DFT results

Task: estimate the r2SCAN with HSE06 band edges result for the S self-interstitial in rubidium indium sulfide RbIn5S8 (space group C2/m) (remark: further charges may be stable).
Answer: zero-phonon energy for hole capture at a centre of charge +1 1.31 eV and reorganisation energy λ for hole capture by a centre of charge +1 1.19 eV

Task: estimate the HSE06 result for the (100) surface of FeF3 (space group Pm-3m) (ending in half a plane of F over FeF2, from the bulk band edges).
Answer: electron affinity 6.20 eV

Task: estimate the r2SCAN+rVV10 with HSE06 band edges result for a Tb-on-Ba antisite defect in barium terbium sulfide BaTb2S4 (space group Pnma) (under the most favorable growth conditions for the defect).
Answer: energy of formation for net charge +1 with the electron chemical potential at the VBM -1.65 eV and energy of formation for net charge 0 with the electron chemical potential at the VBM 0.90 eV

Q: What does r2SCAN with HSE06 band edges give for a Li-on-Zn substitution in AlZnON (space group Pmc2_1) (remark: further charges may be stable)?
A: The unpaired-electron count n_unp at a net charge of 0 is 1 and the unpaired-electron count n_unp at a net charge of -1 is 0.00.